compound & symmetry & case & theory & remark & formation energy with Fermi level at valence band top (charge -2) [eV] \\
\hline
bixbyite In2O3 & Ia-3 & K replacing In, substitutional 8a site bonded to 6 O, mean bond length at the site 2.18 Å, chemical-potential limit that minimises the formation energy, μ_K − μ_K(elemental) = -2.09 eV, μ_In − μ_In(elemental) = -2.98 eV & r2SCAN with HSE06 band edges & not checked against measurements & 7.28 \\